Within r2SCAN+rVV10, against HSE06's band edges, K substituting for Sb (KSb) in ordered Sb2Se2.625S0.375 (space group P-1) is found to have a defect's acceptor level, above the valence-band top of 0.37 eV, a defect's deepest level, from the nearer band edge of 0.37 eV, a peak of the defect's emission of 0.00 eV and a defect's classical barrier to capture of 0.01 eV.

NbCuO3 (space group Cmcm) was studied in HSE06 hybrid DFT, where its least vertical distance from the electrons' band to the next, near its edge, in HSE06, up to 5 eV equals 0.16 eV.

the (110) Ga6Co7Zr4 surface (space group Im-3m) was studied in r2SCAN meta-GGA, where its surface energy equals 1.92 J/m2.

Within r2SCAN meta-GGA, Al2ScSi (space group P4/mmm) is found to have a shear modulus of 50 GPa and a Young's modulus of 128 GPa.

CrP (space group Pnma) was studied in r2SCAN meta-GGA, where its largest atomic moment equals 2.32 μB, its magnetisation equals 0.00 T, its size of the spin polarisation at Fermi level equals 0.00 % and its lead of parallel spins over the best other order equals -70 meV per magnetic atom.

Within r2SCAN+rVV10, LiUO5B (space group P2_1/c) is found to have a formation energy of -2.93 eV/atom.

Within the study of doping limits (r2SCAN+rVV10, against HSE06's band edges), NaAlTe2 (space group I4/mcm) is found to have a n-type doping limit below the conduction-band bottom of 0.61 eV, a p-type doping limit above the valence-band top of -0.32 eV and a higher doping limit of 0.61 eV.

La3AgSnS7 (space group P63) was studied in HSE06 hybrid DFT, where its magnetic moment equals 0.00 μB/atom.

TcFe5Ga4 (space group Pmmm) was studied in r2SCAN meta-GGA, where its shear modulus equals 53 GPa and its Young's modulus equals 142 GPa.

CuBeGaSe3 (space group Cc) was studied in r2SCAN meta-GGA, where its density equals 5.20 g/cm³, its energy above competing phases equals 26 meV/atom and its cohesive energy equals 3.69 eV/atom.

ZrGeSb (space group P4/nmm) was studied in r2SCAN meta-GGA, where its density equals 7.46 g/cm³, its energy above competing phases equals 3 meV/atom, its cohesive energy equals 4.68 eV/atom and its states at Fermi level equals 0.32 per eV per atom.

The (14-50) surface of Ti3Ni4 (space group R-3) was studied in r2SCAN meta-GGA, where its adsorption energy of H by r2SCAN equals -0.85 eV.

CaC2S2O6F6 (space group R-3) was studied in r2SCAN+rVV10, where its density equals 2.28 g/cm³, its energy above competing phases equals 152 meV/atom and its cohesive energy equals 4.59 eV/atom.

V2Si (space group Pnma) was studied in r2SCAN meta-GGA, where its volume equals 13.3 Å³/atom.

the (411) Pd4Ni5 surface (space group I4/mmm) was studied in r2SCAN meta-GGA, where its surface energy equals 1.74 J/m2.

ordered Cd0.5Zn0.5Te (space group I-42d) (compare: elements) was studied in DFT-LDA, where its volume in LDA equals 29.73 Å³ per atom and its formation energy in LDA equals -0.376 eV per atom.

the (100) UCs2F7 surface (space group P2_1/c) was studied in r2SCAN+rVV10, where its surface energy equals 0.21 J/m2.

Within r2SCAN+rVV10, ScAgBa2O4 (space group P4/mmm) is found to have a formation energy of -2.77 eV/atom.

SrGe2 (space group P-3m1) was studied in rev-vdW-DF2, where its density equals 5.08 g/cm³, its energy above competing phases equals -44 meV/atom and its states at Fermi level equals 0.12 per eV per atom.

CaSiO3 (space group P2_12_12_1) was studied in HSE06 hybrid DFT, where its calculated least direct gap equals 6.81 eV.

Within r2SCAN meta-GGA, the (102) GaCu2BS4 surface (space group I-4) is found to have a surface energy of 0.54 J/m2.

TiTa4N5 (space group I4/m) was studied in r2SCAN meta-GGA, where its density equals 13.38 g/cm³, its energy above competing phases equals 249 meV/atom, its cohesive energy equals 7.27 eV/atom and its states at Fermi level equals 0.29 per eV per atom.

Within r2SCAN+rVV10, the (100) surface of Na4SeS (space group P4/mmm) is found to have a surface energy of 0.44 J/m2.

RuNi15Sr16O48 (space group P1) was studied in r2SCAN+U, where its formation energy equals -1.88 eV/atom.